Tl3AsS3 in R3m, #160, +6.75% [0001]/[11-20] shear strain | GLLB-SC | hole conductivity effective mass (directional harmonic mean) 0.465 m₀
TiZrPb2O6 in Pmm2, #25, +3.38% [100]/[001] shear strain | PBE (remark: doubtful) | hole conductivity effective mass (directional harmonic mean) 0.582 m₀